Formula, Space group, Theory, Result
rhombohedral AgAuSn, R-3m, r²SCAN, E_f 0.0 eV atom⁻¹
tetragonal Sr2CoSbO6, I4/mmm, r²SCAN+U shifted to the HSE06 gap, ordinary refractive index at 589 nm 2.10; index of refraction along c at a wavelength of 589 nm 2.38
tetragonal Ti2TaNb, P4/mmm, r²SCAN, reflection dip wavelength λ_dip 510 nm; reflectance at the dip minimum 42 %
monoclinic Rb2CaSn2S4, C2/m, r²SCAN+rVV10, E_f -1.3 eV atom⁻¹